When orthorhombic AsN2F5 in Immm is calculated with TASK, the electron effective mass is 1.63 mₑ.
When tetragonal cobalt distannide (CoSn2) in I4/mcm is calculated with DFT (PBEsol), the length of lattice vector a is 6.278 Å, the unit-cell parameter c is 5.399 Å, the calculated density is 9.249 g cm⁻³ and the average nearest-neighbor distance ⟨d_NN⟩ is 2.701 Å. When CoSn2 (I4/mcm) is measured, a = 6.361, c = 5.45 Å (tetragonal).
When tetragonal Co5SbTe2 in I4/mmm is calculated with r2SCAN+rVV10, the cell volume per atom is 16.7 Å^3/atom.
We ran DFT (PBEsol) on A15 V3Ge (-1% [001] uniaxial strain) and found that its softest optical mode frequency at q = 0 (negative if unstable) is 112.7 cm-1.
We ran DFT (r2SCAN) on rhombohedral IGZO (InGaZnO4) in R3m (applied [0001]–[11-20] shear of +4.5%) and found that its energy difference ΔE with respect to the unstrained lattice is 4.794 meV/atom and its shear stress is 2.864 GPa.
When orthorhombic MnPt2 in Immm is calculated with r2SCAN+rVV10 (remark: not the ground state), the density of states N(E) averaged over approximately E_F ± 0.2 eV is 0.934 states/eV per atom, the avg. Fermi velocity v_F is 3.815 10⁵ m/s, the spin polarisation near the Fermi level is 29.37 % and the largest local spin magnetic moment μ_spin is 4.029 Bohr magnetons.
We ran MS0 on tetragonal Hf4RhAu in P4/mmm and found that its density of states N(E) averaged over approximately E_F ± 0.2 eV is 0.521 states/eV per atom.
We ran TASK on monoclinic VBiO5 in C2/c and found that its theoretical minimum direct band gap is 1.428 eV.